First-principles data

compound, symmetry, system, theory, r2SCAN+U band gap including 4f electrons [eV]
EuCu, #62, -, "r2SCAN+U, with Eu²⁺ and U = 5 eV", 0.00
EuNiGa2, #63, -, "r2SCAN+U, with Eu²⁺ and U = 5 eV", 0.00
EuAlO2F, #123, -, "r2SCAN+U, with Eu²⁺ and U = 5 eV", 2.43
EuBe3Al2O7, #8, -, "r2SCAN+U, with Eu²⁺ and U = 5 eV", 3.79
scheelite-type EuWO4, -, -, "r2SCAN+U, with Eu²⁺ and U = 5 eV", 1.73
rock salt EuTe, -, -, "r2SCAN+U, with Eu²⁺ and U = 5 eV", 0.73
orthorhombic EuHfO3, -, "U: 5, valence: 2", "r2SCAN+U, with Eu²⁺ and U = 5 eV", 2.39